An In atom (bonded to 5 O at 2.04 to 2.27 Å) in amorphous InGaZnO4 quenched at 270 K/ps (defect-free, quenched sample 3) was studied in DFT (r2SCAN) (remark: such values missed their lab check, which had only other elements; a learned potential made the glass; the sign means little, as η is near 1), where its ¹¹⁵In C_Q equals 245 MHz and its electric-field-gradient (EFG) asymmetry η equals 0.98.